DFT results

At the HSE06-D3(BJ)//r²SCAN+rVV10 level, the etch step (*Si)2(*SiH)SiH + HF(g) + H2O(g) → (*Si)2(*SiH)SiF + H2(g) + H2O(g) (HF replacing H, with H2O as the proton's relay) on Si(100)-(2×1), with one H on each dimer atom (1.18 nm² cell) (remark: r2SCAN+rVV10 missed its lab check on barriers) shows an activation energy from the adsorbed state of 1.21 eV, a transition-state energy relative to the separated reactants of 0.55 eV, a reverse activation barrier relative to the adsorbed products of 1.78 eV and a max_(i<j) (Ej − Ei) along the reaction path, including desorption of 1.21 eV.
At the r²SCAN+rVV10 level, the reaction O-HfBr3* + H → O-HfBr2* + HBr (ligand's removal by a hydrogen atom; following O-H* + HfBr4 → O-HfBr3* + HBr; the grafted Hf is bonded to one O and one OH of the surface) on α-cristobalite SiO2(101) terminated by 4.9 non-geminal single silanol groups per nm² (slab model with a 1.63 nm² lateral cell) (remark: not checked against measurements; a lower path may exist) shows an activation energy from the adsorbed state of 0.61 eV, a transition-state energy relative to the separated reactants of 0.50 eV, an Ea,rev (from adsorbed products) of 0.15 eV and a ΔE‡_overall, largest rise from any state to a subsequent one, desorption step included of 0.84 eV.